Calculated properties

MnNi₅As (manganese nickel arsenide) in P4/mmm, No. 123 was studied in DFT (r2SCAN), where its Mn 3d PDOS at E_F (states/eV/Mn atom) equals 0.26, its Ni 3d PDOS at E_F (states/eV/Ni atom) equals 0.75, its As 4s PDOS at E_F (states/eV/As atom) equals 0.035 and its As 4p PDOS at E_F (states/eV/As atom) equals 0.24. Within DFT (r2SCAN), AgPSe in Pnma is found to have an ε″ (interband, 0.5 eV) of 1.5, an ε″ (interband, 0.75 eV) of 1.3, an ε″ (interband, 1 eV) of 1.8, an ε″ (interband, 1.25 eV) of 1.6, an ε″ (interband, 1.5 eV) of 2.4 and an ε″ (interband, 2 eV) of 5.2.